crystal  symmetry  functional  C44 [GPa]  Poisson's ratio (Hill)  polycrystalline longitudinal elastic wave velocity v_l [km s⁻¹]  shear sound speed (polycrystalline) [km s⁻¹]  θ_D from the mean sound velocity [K]
Ba₃ZnO₄  R3̄c, rhombohedral  MACE-MPA-0 (machine-learned potential)  31.30  0.298  4.371  2.344  289.9
TiCu₂Ga  P6₃/mmc, hexagonal  SevenNet-l3i5 (machine-learned potential)  30.52  0.386  4.878  2.105  292.6